Calculated properties

| formula | symmetry | system | method | remark | result |
|---|---|---|---|---|---|
| amorphous Al2O3 with 7.2 OH per nm² | - | S atom (in a molecule with no bond to the surface; bonded to 2 C) of intact adsorbed thiophene, coverage 0.90 per nm² | r2SCAN ΔSCF on r2SCAN+rVV10 geometries | not checked against measurements; one small patch, and a learned potential made the glass; the surface is metastable, as it has a lower form; a bond of the surface opens | core-level S 2p3/2 binding-energy shift (relative to S bonded to 2 C in gaseous thiophene) -0.70 eV; initial-state part of the S 2p3/2 shift (relative to S bonded to 2 C in gaseous thiophene) 0.17 eV; final-state (screening) part of the S 2p3/2 shift (relative to S bonded to 2 C in gaseous thiophene) -0.87 eV |
| hexagonal Ru (ruthenium metal) | P63/mmc | Cl_i migration, in the fastest direction, nearly isotropic, under 1 bar each of HCl and H2, as if the solution stayed dilute and no compound formed | PBEsol + harmonic transition-state theory on rescaled r2SCAN geometries and vibrations | not checked against measurements; the small cell strains the interstitial, raising its energy; the small cell strains the saddle, raising its energy | log10 of the permeability in atoms/(m s) (100 °C) -98.0; log10 of the permeability in atoms/(m s) (400 °C) -46.8; log10 of the permeability in atoms/(m s) (800 °C) -22.9 |
| a-SiO2 (4.1 OH/nm²) | - | reaction O-[C5H13O2Si]* + HfI4 → O-HfI3* + [C5H13O2Si]I at a full inhibitor layer of trimethoxy(propyl)silane (bound by Si(nPr)(OMe)3 + H* → SiC5H13O2* + CH4O; 2.8 per nm²), 1.45 nm² cell | HSE06-D3(BJ)//r2SCAN+rVV10 | not checked against measurements; a higher saddle may lie on the way; an unconfirmed saddle; one patch of a glass that a learned potential made; the slab has a lower form | transition-state energy (relative to the separated reactants) 2.17 eV; activation barrier (from the adsorbed state) 2.85 eV |
| an O vacancy in amorphous In-Ga oxide (In:Ga = 1:2) | - | mean over sites | HISS + transition-state theory with r2SCAN prefactors | a learned potential made the glass; not checked against measurements; only 15 of 32 sites gave a value; in r2SCAN it would probably ionise first at most sites; a larger cell would probably lower r2SCAN's barrier at most sites | log10 of the lowest-barrier hop's rate per second (charge 0, the vacancy moves, at 100 °C) -12.3; log10 of the lowest-barrier hop's rate per second (charge 0, the vacancy moves, at 250 °C) -4.9; log10 of the lowest-barrier hop's rate per second (charge 0, the vacancy moves, at 400 °C) -0.8 |
| bond cleavage in CH2CHCC* yielding CHCHCC* and H* on the Mo/N-terminated (001) facet of β-phase Mo2N | - | - | harmonic transition-state theory on optB88-vdW//rev-vdW-DF2 | the same calculation in rev-vdW-DF2 missed its lab check on barriers | log10 of the backward rate constant in s⁻¹ (300 °C, per site at unit coverages) 8.1 |
| N on O's site in amorphous Ga2O3 | - | at an O site originally bonded to Ga at 1.86 Å, Ga at 1.86 Å, Ga at 1.91 Å | HSE06 | a learned potential made the glass; not checked against measurements, and a related check on crystals missed; one site in one model; includes a lasting rearrangement of the glass | transition level above valence band (+1/-1) 2.49 eV |
| a free-standing (111) film of 5 cation layers cut from cubic P-43m HfO2 | - | at -1.5% biaxial strain, bare, held to its symmetry | r2SCAN+rVV10 | not checked against measurements | in-plane stress along the cell's 7.05 Å edge (of the equally strained bulk crystal, positive if tensile) -4.00 GPa; in-plane stress perpendicular to the cell's 7.05 Å edge (of the equally strained bulk crystal, positive if tensile) -4.01 GPa; in-plane shear stress magnitude along the cell's 7.05 Å edge (of the equally strained bulk crystal) 0.02 GPa |
| SiC | P63mc | Ga on Si's site at the single Shockley stacking fault (3,1) on (0001), 4H polytype, Zhdanov numbers counted towards the Si face, charge -1, relative to its hexagonal site in the bulk on the polar fault's lower-energy side | PBEsol on rescaled r2SCAN geometries (VASP) | not checked against measurements; uncertain by about 0.005 eV from the potential step across the fault | site energy (0.9 Å from the fault's middle towards the anion face, in cubic stacking) 0.018 eV; site energy (1.6 Å from the fault's middle towards the cation face, in hexagonal stacking) -0.060 eV |
| an isolated pair of neutral Ni and Ta atoms | - | lowest electronic state found, classical scattering by the repulsive part of the potential, by centre-of-mass energy | scalar-relativistic r2SCAN | not checked against measurements | momentum-transfer cross section (at 100 eV) 3.94 Å²; momentum-transfer cross section (at 300 eV) 2.62 Å²; momentum-transfer cross section (at 1000 eV) 1.55 Å²; momentum-transfer cross section (at 3000 eV) 0.873 Å² |
| gaseous Zr(SiH3)Cl2 | - | name: dichloro(silyl)zirconium | ωB97M-V//ωB97X-D3(BJ) | not checked against measurements | adiabatic electron affinity 1.80 eV |
| Br-terminated Si(100)-(2×1), one Br per dimer atom | - | etch step (*Si)2(*SiBr)SiBr + HBr(g) → (*Si)(*SiBr)SiBr2 + *SiH (HBr breaking the Si-Si back bond), 1.18 nm² cell | rev-vdW-DF2//r2SCAN+rVV10 | r2SCAN+rVV10 missed its lab check on barriers; a higher saddle may lie on the way; other bonds change too; the product probably lies well above its usual form | reverse barrier 0.84 eV |
| gaseous CoCp(CO)(PH3) | - | name: carbonyl(cyclopentadienyl)(phosphine)cobalt | r2SCAN-D4//ωB97X-D3(BJ) | not checked against measurements; the double hybrid and the other functionals disagree | vertical ionization energy 6.74 eV; adiabatic ionization energy 6.49 eV; adiabatic electron affinity 0.39 eV |
| TaF5* on Al-terminated Al3Ta(110) | - | - | r2SCAN+rVV10//rev-vdW-DF2 | the same calculation in rev-vdW-DF2 missed its lab check | adsorption energy (negative if bound) -2.57 eV; formation energy (against Ta(s), HF(g) and H2(g)) -8.19 eV |
| reaction Ti(N(CH3)2)* + H* → Ti* + HN(CH3)2* on Al-terminated Al3Ti(110) | - | - | harmonic transition-state theory on rev-vdW-DF2 | this method missed its lab check on barriers; the program warned about an electronic state; a lower minimum lies just before the saddle | log10 of the forward rate constant in s⁻¹ (200 °C, per site at unit coverages) -2.4; log10 of the forward rate constant in s⁻¹ (300 °C, per site at unit coverages) 0.3; log10 of the forward rate constant in s⁻¹ (400 °C, per site at unit coverages) 2.2 |
| an isolated pair of neutral Sc and Hf atoms | - | lowest electronic state found, spin-unrestricted | scalar-relativistic Hartree-Fock | unlike r2SCAN's | net number of unpaired spins (1.6 Å apart) 5; net number of unpaired spins (2.2 Å apart) 3 |
| bare Mo(110) | - | surface Mo atom (bonded to 10 Mo, and to Cl and Si of the adsorbate; 0.1 Å above the adsorbate-free surface's top heavy atom) beside the adsorbed product of the step SiCl4 → SiCl3* + Cl*, coverage 0.89 per nm² | r2SCAN ΔSCF on r2SCAN+rVV10 geometries | its lab check passed, but had no case like this; the product may have lower forms | core-level Mo 3d5/2 binding energy (from the Fermi level, calibrated to one measured line) 227.85 eV; core-level Mo 3d5/2 binding-energy shift (relative to the substrate's own line) -0.05 eV; initial-state part of the Mo 3d5/2 shift (relative to the substrate's own line) 0.11 eV; final-state (screening) part of the Mo 3d5/2 shift (relative to the substrate's own line) -0.16 eV |